Computed values

formula, symmetry, system, theory, remark, result, expt.
orthorhombic GeSiTiV, "Pmm2, orthorhombic", "substitutional Ta impurity at the Ti site (Ta(Ti)) (next to 4 Ge, 2 Si and 6 Ti), 1 in every 8 substituted", DFT (r2SCAN), -, density of electronic states g(E) within roughly 0.4 eV on either side of the Fermi level 0.587 states/eV per atom, -
chalcopyrite CdP2Sn, -, -, DFT (r2SCAN), -, lattice constant a 5.933 angstrom; cell parameter along the c axis 11.60 angstrom; crystallographic density Dx 4.769 g/cm³; nearest-neighbor distance averaged over all atoms 2.536 angstrom; shortest interatomic distance 2.522 angstrom, "a = 5.9, c = 11.518 Å (chalcopyrite, 298 K), density 4.853 g/cm³ (chalcopyrite, X-ray)"
trigonal MnSb2Si, "P3m1, trigonal", -, vdW-DF2, doubtful: it includes the strain energy of another functional's geometry, formation energy per atom 0.5 eV atom⁻¹, -
tetragonal SSeSn, "I4_1md, tetragonal", -, hybrid DFT (HSE06), -, theoretical minimum direct band gap 1.391 eV, -
monoclinic Al4As3F3, "Cm, monoclinic", "(010) slab, slab thickness = 7.9 Å", HSE06@PBE, -, valence band maximum below the vacuum level 6.1 eV, -
ClK, -, "(110) thin film, ~9 Å thick, outermost K replaced by Rb", DFT (PBE), -, electron affinity 1.3 eV, -
rhombohedral In7P2S7Sb7Te12, "R3, rhombohedral", dopants far apart, r²SCAN+D3(BJ), doubtful: the reference from which the result counts may be unsound, pair interaction energy (negative = attractive) 0.625 eV, -
orthorhombic ordered InSe0.5S0.5, "Pmn2_1, orthorhombic", "(100) slab, slab thickness = 8.1 Å", DFT (PBEsol), -, valence band maximum below the vacuum level 5.4 eV, -